## cubic OsAl (Pm-3m, cubic), carbon trapped by the aluminum vacancy, C next to 4 Os and 1 Al, including the vacancy's formation, C taken from CH4 with release of H2, removed Al referred to the pure element
RPBE on rescaled r2SCAN geometries results
remark: not checked against measurements
E_sol (no ZPE): 5.15 eV
energy of dissolution (r2SCAN ZPVE included): 4.61 eV

## RhAl (Pm-3m), free-standing 0.63 nm thick (110) film, 3 atomic layers, with 8 Cl atoms/nm² adsorbed in an ordered layer on the top face, 300 K, current along [001], by projection on atomic spheres
r2SCAN results
remark: the adsorbed atoms are so close that they probably repel and overlap
fraction of the ballistic conductance carried by the adsorbed Cl atoms: 4.2 %
relative contribution of atomic layer 1 from the top (aluminum and rhodium) to the ballistic conductance: 32.8 %
relative contribution of atomic layer 2 from the top (aluminum and rhodium) to the ballistic conductance: 28.5 %
relative contribution of atomic layer 3 from the top (aluminum and rhodium) to the ballistic conductance: 34.4 %

## amorphous oxide with a metal composition of In:Ga:Zn = 5:1:3, O atom (bonded to 3 In and 1 Zn; 3.17 Å from the defect) at an O vacancy holding two H (charge +2; as one H on metal and a hydroxyl; the missing O was bonded to 3 In and 1 Zn; nearest metals In at 2.1 Å, In at 2.1 Å, In at 2.6 Å, Zn at 2.7 Å and In at 3.6 Å)
LAK on r2SCAN geometries results
remark: such values missed their lab check; a learned potential made the glass; includes a lasting rearrangement of the glass
¹⁷O quadrupolar coupling constant C_Q: 2.57 MHz

## AlN(0001) with 75% F coverage relative to the top-layer Al sites, surface Al atom (bonded to F and 3 N; 1.8 Å below the adsorbate-free surface's top heavy atom; Al-F 1.80 Å, Al-N 1.88 Å) beside reacted HCl (split into Cl (on Al) and H (on F)), coverage 1.00 per nm²
HSE06 ΔSCF on r2SCAN+rVV10 geometries results
remark: its lab check passed, but had no case like this; the slab has an unscreened polarization field; the slab's own field lowers the top's lines by roughly 0.55 eV against the substrate's; other products may be lower
Al 2p3/2 core-level shift with respect to the substrate line: 0.54 eV

## MgO (Fm-3m), Pd on Mg's site, in its lowest form at each charge
DD-r2SCAN results
remark: not checked against measurements
relaxation volume of the defect with charge 0: 5.6 Å^3

## near-interfacial interstitial H in a stack of nitrided SiO2 on the polar faces of 4H-SiC, 3.5 Å into the amorphous SiO2 from interface 1, the Si face, (0001), of 4H-SiC against nitrided SiO2, bonded to 1 O at charge +1, bonded to 1 Si at charge -1
HISS results
remark: one site in one model; a metastable level in HSE06; the same calculation in HSE06 missed its lab check
trap energy E_T − E_V for the 0/-1 transition, with E_V of 4H-SiC: 2.14 eV

## EtCOOH adsorbed on TiN(111), with a full layer of O in the places of the next N, coverage 1.08 per nm², intact
r2SCAN+rVV10 results
remark: not checked against measurements; an idealized termination; at best metastable, as a reacted form is lower in r2SCAN+rVV10; a bond of the surface opens
adsorption energy (negative if bound): -0.84 eV

## EtCOOH adsorbed on bare Rh(111), coverage 1.01 per nm², intact
r2SCAN+rVV10 results
deformation energy of the surface: 0.05 eV
deformation energy of the adsorbate: 0.13 eV
interaction energy of the deformed adsorbate and surface: -1.25 eV
nonlocal dispersion contribution to the adsorption energy: -0.34 eV

## NHNH_ads on tungsten (110)
detailed balance with unit sticking on optB88-vdW//rev-vdW-DF2 results
remark: the same calculation in rev-vdW-DF2 missed its lab check on binding energies
log₁₀ of the desorption rate coefficient in s⁻¹ at 200 °C: -22.3
log₁₀ of the desorption rate coefficient in s⁻¹ at 300 °C: -15.4
log₁₀ of the desorption rate coefficient in s⁻¹ at 400 °C: -10.6

## amorphous oxide with a metal composition of In:Ga:Zn = 5:1:6, Zn atom (bonded to 4 O; 3.49 Å from the defect) at an O vacancy holding one H (charge +1; as H on metal; the missing O was bonded to 3 In; nearest metals In at 2.1 Å, In at 2.3 Å, In at 2.6 Å, In at 2.9 Å and In at 3.3 Å)
r2SCAN results
remark: not checked against measurements; a learned potential made the glass; without the cell's charged background, about 0.2 eV higher per unit of positive charge; with the core hole its sign may differ
initial-state ΔBE(Zn 1s) vs. the Zn mean in the defect-free film: -0.54 eV
initial-state zinc 1s core-electron binding energy minus that of the same atom without the defect: 0.00 eV

## monoclinic HfO2 (P21/c), In on Hf's site next to S on O's site, charge +3, at a 4-fold site of O, C1 symmetry, local vibrational mode: the highest of 2, mainly a stretch of O-S
r2SCAN results
remark: may lie within the host's longitudinal optical band
fraction of the mode's kinetic energy on one O atom 1.59 Å from the defect S atom: 0.56
KE(defect S)/KE(mode): 0.27
fraction of the mode's kinetic energy on one O atom 1.62 Å from the defect S atom: 0.08

## tetragonal GeSi3 (P-4m2, tetragonal), Au in an interstitial position, an ordered alloy
r2SCAN results
remark: may be far off, from a poor partition
net atomic charge of Au from Bader analysis, defect charge state +1: -0.80 e
net atomic charge of Au from Bader analysis, defect charge state 0: -0.69 e
net atomic charge of Au from Bader analysis, defect charge state -1: -1.21 e

## an O vacancy near the interface of amorphous HfO2 on amorphous SiO2, 0.8 Å into the amorphous SiO2 from interface 1, total charge +1, reaction: H in the O vacancy → the vacancy + H on a nearby anion
HSE06 results
remark: one path at one site in one model; not checked against measurements
energy barrier from the initial state to the transition state: 1.12 eV
E_TS − E_FS: 1.79 eV
reaction energy ΔE_r (E_FS − E_IS): -0.66 eV

## substrate-free (100) film of beta-Ga2O3 (C2/m) made up of 6 cationic layers, indexed on a 12.2 × 3.0 × 5.8 Å cell, 2×1 cell, with 2 NH3 taken up on each face per 35 Å² cell
r2SCAN+rVV10 results
remark: not checked against measurements
E_surf (mean of both faces, relative to the crystal and free NH3 at 0 K): 0.21 J m⁻²
energy relative to the bulk β (C2/m) phase and free NH3 at 0 K: 39.1 meV per cation
mean NH3 uptake energy per molecule, relative to the adsorbate-free film (negative if downhill): -0.746 eV

## tetragonal ScAu4 (I4/m, tetragonal), r2SCAN structure
LAK + Boltzmann transport with a constant mean free path results
remark: the same calculation in r2SCAN missed its lab check
apparent Hall density at T = 295 K based on the magnitude of the average R_H: 2.24 ×10²² cm⁻³
Hall mobility per nm of mean free path at 295 K: 1.69 cm²/Vs

## process S(O)2(OH)(OOH) + SiH(SiH3)3 → H2SO4 + Si(OH)(SiH3)3 in the aqueous phase, undissociated molecules at 1 mol/L in pure water, no explicit solvent
r2SCAN-D4/SMD//B3LYP-D4 results
remark: checked against only a few measurements
Gibbs free energy change for the reaction at 25 °C: -402.3 kJ mol⁻¹

## the gas-phase reaction Rh(acac)(chd) → Rh(acac) + chd, acac: acetylacetonato, chd: 1,3-cyclohexadiene
PBE0-D3(BJ) results
shortest Rh-C bond length to the leaving ligand in the reactant: 2.062 Å
longest Rh–C distance to the leaving group in the reactant: 2.113 Å
total WMBO to the leaving ligand: 1.99
QTAIM charge of the leaving ligand in the reactant: -0.05 e
electronic dissociation energy with fragments kept at their geometries in the reactant: 466 kJ mol⁻¹

## gas-phase ion-pair formation e⁻ + Ti(NMe2)2(OH)2 → Ti(NMe2)2(OH)⁺ + OH⁻ + e⁻
B2GP-PLYP-D3(BJ)//ωB97X-D3(BJ) results
remark: not checked against measurements
reaction threshold energy from thermochemistry at 0 K: 8.98 eV

## Au3Zn (R2), r2SCAN structure, axes c < b < a
r2SCAN + Boltzmann transport with a constant relaxation time results
remark: this method missed its lab check on Hall coefficients for a constant mean free path
normal Hall coefficient at 295 K (low field along a, negative for n-type conduction): 0.788 ×10⁻¹⁰ m³/C
ordinary R_H (B ∥ b, B → 0, 295 K): 5.01 ×10⁻¹⁰ m³/C
295 K low-field ordinary Hall coefficient (B along c, electrons negative, holes positive): 3.26 ×10⁻¹⁰ m³/C
ordinary R_H at 295 K (low-field limit, directional average, negative if electron-like): 3.02 ×10⁻¹⁰ m³/C

## amorphous In-Ga-Zn oxide (In:Ga:Zn = 1:1:4), Zn atom (bonded to 4 O; 3.55 Å from the defect) at interstitial H (charge -1; as a hydroxyl; nearest metals In at 2.4 Å, Zn at 2.5 Å, In at 2.6 Å, Zn at 2.6 Å and Ga at 3.5 Å)
LAK on r2SCAN geometries results
remark: such values missed their lab check; a learned potential made the glass; it may ionize in a larger cell; metals trap two of the electrons, and in HSE06 such forms are almost never as stable as charge +1
⁶⁷Zn quadrupole coupling C_Q (eQV_zz/h): 11.0 MHz

## amorphous In-Ga-Zn oxide (In:Ga:Zn = 3:1:1), O atom (bonded to 2 In and 1 Zn at 1.95 to 2.07 Å), defect-free, quenched sample 4
r2SCAN results
remark: such values missed their lab check; a learned potential made the glass
¹⁷O quadrupolar coupling constant C_Q: 4.61 MHz
EFG asymmetry parameter η: 0.22

## one F atom replacing one O atom in amorphous In-Ga-Zn oxide (In:Ga:Zn atomic ratio 2:2:1), at an O site originally bonded to In at 2.04 Å, In at 2.06 Å, In at 2.07 Å
DD-PBE0 results
remark: a learned potential made the glass; not checked against measurements; one site in one model
(+1/-1) CTL below the CBM: -0.28 eV

## amorphous In-Zn oxide (In:Zn = 1:3), O atom (neighbours Zn at 1.97 Å (which has 4 O), Zn at 1.98 Å (4 O), In at 2.09 Å (5 O), Zn at 2.37 Å (4 O); 2.52 Å from the defect) at an O vacancy holding one H (charge +1; as H on metal; the missing O was bonded to 1 In and 3 Zn; nearest metals Zn at 1.9 Å, Zn at 2.0 Å, In at 2.3 Å, Zn at 2.4 Å and Zn at 3.1 Å)
HSE06 ΔSCF on r2SCAN geometries results
remark: not checked against measurements; a learned potential made the glass; without the cell's charged background, about 0.2 eV higher per unit of positive charge
core-electron binding energy shift ΔCEBE of O 1s from the O mean in the defect-free film: 0.14 eV

## Mo-site-doped 2H-MoSe2 (P63/mmc) with an atomic ratio Ta/(Mo + Ta) of 3.12% (5.0×10²⁰ cm⁻³), bulk layered crystal, periodic array of neutral dopants, at the undoped r2SCAN+rVV10 lattice, no spin-orbit coupling
LAK on r2SCAN+rVV10 geometries results
remark: the same calculation in HSE06 missed its lab check
conductivity effective mass of the undoped host with the same number of holes in the rigid-band model: 0.987 m_e
rigid-band unscreened plasma energy of the pristine host at equal hole density: 0.840 eV